First-principles data

* methylated amorphous SiO2 as a model for SiOCH, with 2.8 Si–CH3 nm⁻² and 1.4 OH nm⁻², SiH2I2 adsorbed, 1.45 nm² supercell, gas pressure 10 Pa: transition-state theory on HSE06-D3(BJ)//r2SCAN+rVV10 (remark: not checked against measurements; one patch of a glass that a learned potential made; the slab may have a lower form) log10 of the equilibrium fractional coverage by the intact molecule, ignoring reactions (250 °C) -5.8